{"compound": "In2LuKBr6", "space_group": "R3", "method": "GGA-PBEsol", "ΘD (elastic) [K]": 86.47}
{"compound": "Ba2ZnAl", "space_group": "P4/mmm", "method": "GGA-PBEsol", "ΘD (elastic) [K]": 198.9}
{"compound": "Mn3HgTe4", "space_group": "P1", "method": "GGA-PBEsol", "ΘD (elastic) [K]": 142.5}
{"compound": "InYS2", "space_group": "P63/mmc", "method": "GGA-PBEsol", "ΘD (elastic) [K]": 275.6}
{"compound": "SnCuLiMgSe4", "space_group": "I-4", "method": "PET-OMAD-S (machine-learned potential)", "ΘD (elastic) [K]": 218.7}
{"compound": "ScGe2TaO8", "space_group": "I-4m2", "method": "GGA-PBEsol", "ΘD (elastic) [K]": 564.0}
{"compound": "TiAl2Si", "space_group": "I4/mmm", "method": "HSE", "ΘD (elastic) [K]": 687.3}
{"compound": "GaVO4", "space_group": "I41/a", "method": "HSE", "remark": "doubtful: it relaxed to a cell whose proportions differ from the given one's by over 8%", "ΘD (elastic) [K]": 358.4}
{"compound": "Rb2H2Se", "space_group": "C2/c", "method": "GGA-PBEsol", "ΘD (elastic) [K]": 156.0}
{"compound": "HfSrP2O8", "space_group": "C2/m", "method": "GGA-PBEsol", "ΘD (elastic) [K]": 415.2}
{"compound": "VLiNaKS4", "space_group": "I-4", "method": "GGA-PBEsol", "ΘD (elastic) [K]": 234.7}
{"compound": "Hf2N2Se", "space_group": "P63/mmc", "method": "GGA-PBEsol", "ΘD (elastic) [K]": 372.7}
{"compound": "PdHfGe", "space_group": "Pnma", "method": "r²SCAN", "ΘD (elastic) [K]": 345.9}
{"compound": "Sc2PSe", "space_group": "P4/mmm", "method": "LDA", "ΘD (elastic) [K]": 485.7}
{"compound": "aluminum orthotantalate", "space_group": "Cmmm", "method": "GGA-PBEsol", "ΘD (elastic) [K]": 628.1}
{"compound": "LaCuSe2", "space_group": "C2/m", "method": "r²SCAN", "ΘD (elastic) [K]": 216.1}
{"compound": "GaNi2Lu2", "space_group": "Immm", "method": "r²SCAN", "ΘD (elastic) [K]": 267.2}
{"compound": "SrZrO3", "space_group": "Imma", "method": "GGA-PBEsol", "ΘD (elastic) [K]": 528.7}
{"compound": "TaW3Si8", "space_group": "Pmmm", "method": "GGA-PBEsol", "ΘD (elastic) [K]": 587.4}
{"compound": "BeK2GeCl6", "space_group": "R3", "method": "GGA-PBEsol", "ΘD (elastic) [K]": 131.5}
{"compound": "Cu2Si", "space_group": "Cmcm", "method": "PET-MAD-S 1.6 (machine-learned potential)", "ΘD (elastic) [K]": 304.7}
{"compound": "ordered Cd0.75Zn0.25Se", "space_group": "Cm", "method": "GGA-PBEsol", "ΘD (elastic) [K]": 196.3}
{"compound": "RhSn2", "space_group": "Fm-3m", "method": "GGA-PBEsol", "ΘD (elastic) [K]": 237.4}
{"compound": "SrBe2PAs", "space_group": "I4mm", "method": "r²SCAN", "ΘD (elastic) [K]": 390.5}
{"compound": "SnBa3S4", "space_group": "Pmm2", "method": "HSE", "ΘD (elastic) [K]": 220.1}
{"compound": "PtNb", "space_group": "P4/mmm", "method": "GGA-PBEsol", "ΘD (elastic) [K]": 385.4}
{"compound": "MoNAs", "space_group": "Cmc21", "method": "GGA-PBEsol", "ΘD (elastic) [K]": 554.6}
{"compound": "GaB3P3Sb", "space_group": "Cm", "method": "GGA-PBEsol", "ΘD (elastic) [K]": 624.6}
{"compound": "BaSr5O6", "space_group": "C2/m", "method": "GGA-PBEsol", "ΘD (elastic) [K]": 405.8}
{"compound": "TiZnGa", "space_group": "P-6m2", "method": "HSEsol", "ΘD (elastic) [K]": 496.4}
{"compound": "ordered Mg0.5Zn0.5SiP2", "space_group": "I-4", "method": "GGA-PBEsol", "ΘD (elastic) [K]": 470.8}
{"compound": "Pb2Ge3Si3", "space_group": "Amm2", "method": "SevenNet-0 (machine-learned potential)", "remark": "doubtful: it relaxed to a cell whose proportions differ from the given one's by over 8%", "ΘD (elastic) [K]": 164.8}